Formula; Space group; Case; Functional; Remark; Result
monoclinic Sb3 Sn1 Te6; Cm, no. 8; nanosheet, 2 layers thick; r2SCAN+SOC; -; D(E) averaged from about 0.2 eV below to about 0.2 eV above E_F 0.341 states/eV per atom
orthorhombic Ca1 In2 Pd1; Cmcm, no. 63; (001) surface plane, 3.9 Å thick layer; vdW-DF2; -; D(E) averaged from about 0.2 eV below to about 0.2 eV above E_F 1.281 states/eV per atom
monoclinic Br4 Cl2 Ru1 Tl2; C2/m, no. 12; (110) surface plane, 22.6 Å thick layer; DFT (PBEsol); -; "D(E) averaged from about 0.2 eV below to about 0.2 eV above E_F 0.565 states/eV per atom; DOS spin polarization near E_F -89.96 %; largest local spin magnetic moment μ_spin 1.196 Bohr magnetons"
RbAgInCl6; C2; (100) surface, 6.9 Å film; HSE06 hybrid DFT; -; D(E) averaged from about 0.2 eV below to about 0.2 eV above E_F 0.601 states/eV per atom
tetragonal Ba1 P1 Ru1; P4/nmm, no. 129; (100) surface plane, 4.0 Å thick layer; DFT-LDA; doubtful; D(E) averaged from about 0.2 eV below to about 0.2 eV above E_F 1.136 states/eV per atom
Co2 Ir2 Ru1; -; (0001)-cut slab, thickness: approx. 10 Å, indexing: ordered cell, substitution: Ag for outermost Ir; BEEF-vdW; -; "D(E) averaged from about 0.2 eV below to about 0.2 eV above E_F 1.110 states/eV per atom; DOS spin polarization near E_F -31.52 %; largest local spin magnetic moment μ_spin 1.458 Bohr magnetons"
rhombohedral As1 Sc2 Se1; R3̄m, no. 166; (112̄0) surface plane, 3.8 Å thick layer; r2SCAN meta-GGA; -; D(E) averaged from about 0.2 eV below to about 0.2 eV above E_F 0.719 states/eV per atom
rhombohedral Ni1 S1 Se1; R3̄m, no. 166; -; HSE06+D3(BJ); -; D(E) averaged from about 0.2 eV below to about 0.2 eV above E_F 0.364 states/eV per atom
Hf3PtAl3Ge2; P-62m; (10-10) surface, 11.7 Å film; HSE12s; -; D(E) averaged from about 0.2 eV below to about 0.2 eV above E_F 0.426 states/eV per atom
monoclinic Fe4 Pd2 Pt3; C2/m, no. 12; (001) surface plane, 7.7 Å thick layer; r2SCAN meta-GGA; -; "D(E) averaged from about 0.2 eV below to about 0.2 eV above E_F 0.596 states/eV per atom; DOS spin polarization near E_F -60.10 %; largest local spin magnetic moment μ_spin 3.479 Bohr magnetons"
tetragonal Cr1 V5 W2; I4/mmm, no. 139; (100) surface plane, 8.5 Å thick layer; HSE06 hybrid DFT; -; D(E) averaged from about 0.2 eV below to about 0.2 eV above E_F 0.843 states/eV per atom
tetragonal Rb; I4/mmm, no. 139; (001) surface plane, 5.3 Å thick layer; r2SCAN meta-GGA; doubtful; D(E) averaged from about 0.2 eV below to about 0.2 eV above E_F 1.146 states/eV per atom